At the r2SCAN level, TiSi2P2SeS (Pnma) shows a shear modulus G of 23 GPa and a modulus of elasticity of 54 GPa. At the r2SCAN+rVV10 level, NbTlF8 (P-1) shows a shear modulus G of 7 GPa and a modulus of elasticity of 17 GPa. At the r2SCAN level, CuAg5Na2O8 (P-4m2) shows a shear modulus G of 29 GPa and a modulus of elasticity of 81 GPa. According to r2SCAN+rVV10, GaZn3S4Cl (P-4) has a shear modulus G of 23 GPa and a modulus of elasticity of 59 GPa. According to r2SCAN, IrRu3SrCsAs4 (Pmm2) has a shear modulus G of 30 GPa and a modulus of elasticity of 78 GPa. According to r2SCAN+U, strontium nickelate (P63cm) has a shear modulus G of 51 GPa and a modulus of elasticity of 131 GPa. At the r2SCAN level, CaMg3S4 (R-3m) shows a shear modulus G of 51 GPa and a modulus of elasticity of 124 GPa. At the r2SCAN level, Ni2TiSi2 (I4/mmm) shows a shear modulus G of 71 GPa and a modulus of elasticity of 188 GPa. At the r2SCAN+rVV10 level, Pb2InTe2Br (P21/m) shows a shear modulus G of 19 GPa and a modulus of elasticity of 47 GPa. At the r2SCAN level, OsSi2P4 (Cc) shows a shear modulus G of 111 GPa and a modulus of elasticity of 269 GPa. At the r2SCAN level, TaAsO5 (Ama2) shows a shear modulus G of 39 GPa and a modulus of elasticity of 90 GPa. According to r2SCAN, SrNaTeF (P4/nmm) has a shear modulus G of 20 GPa and a modulus of elasticity of 52 GPa. According to r2SCAN+rVV10, AgCaCl3 (R3c) has a shear modulus G of 9 GPa and a modulus of elasticity of 25 GPa. At the PBEsol level, Ta3Re2 (I4/mmm) shows a shear modulus G of 143 GPa and a modulus of elasticity of 367 GPa. At the r2SCAN+rVV10 level, Al4NiRb2Si2 (I4/mmm) shows a shear modulus G of 25 GPa and a modulus of elasticity of 60 GPa. According to r2SCAN+rVV10, ZrHf2O5Se (P21/c) has a shear modulus G of 89 GPa and a modulus of elasticity of 227 GPa. At the r2SCAN+rVV10 level, copper cadmium tin sulphide (I-4) shows a shear modulus G of 25 GPa and a modulus of elasticity of 68 GPa. According to r2SCAN, Ir8Re9Hf15 (F-43m) has a shear modulus G of 112 GPa and a modulus of elasticity of 288 GPa. According to r2SCAN+rVV10, Bi2Mg5Se2 (I-42d) has a shear modulus G of 17 GPa and a modulus of elasticity of 46 GPa. At the PBEsol level, InY7N7 (P4/mmm) shows a shear modulus G of 100 GPa and a modulus of elasticity of 240 GPa. According to r2SCAN, AgNi4Hf (F-43m) has a shear modulus G of 94 GPa and a modulus of elasticity of 244 GPa. According to r2SCAN, AlGa3PtNi3 (R3) has a shear modulus G of 70 GPa and a modulus of elasticity of 186 GPa. According to r2SCAN, NaTh2S3 (P63/mmc) has a shear modulus G of 30 GPa and a modulus of elasticity of 79 GPa. At the r2SCAN+U level, MnAs2O4 (P42/mbc) shows a shear modulus G of 22 GPa and a modulus of elasticity of 59 GPa.